With r²SCAN, we obtain for Ca6Si2Bi (Immm) an imaginary part of the dielectric constant due to interband transitions at 0.5 eV of 11, an imaginary part of the dielectric constant due to interband transitions at 0.75 eV of 4.7, an imaginary part of the dielectric constant due to interband transitions at 1 eV of 10, an imaginary part of the dielectric constant due to interband transitions at 1.25 eV of 12, an imaginary part of the dielectric constant due to interband transitions at 1.5 eV of 15 and an imaginary part of the dielectric constant due to interband transitions at 2 eV of 12.